Simulation summary

When the (11-20) surface of CdHgSSe (space group P3m1) (8.5 Å film) is calculated with LAK, the calculated energy gap is 1.67 eV. When Cd4Se2STe (space group Cm) is calculated with HSE06@PBE, the calculated energy gap is 1.06 eV.